crystal & space group & functional & density of electronic states g(E) within roughly 0.2 eV on either side of the Fermi level [states/eV per atom] \\
\hline
Al₆NiPt₃ & P3m1, no. 156 & PBEsol & 0.192 \\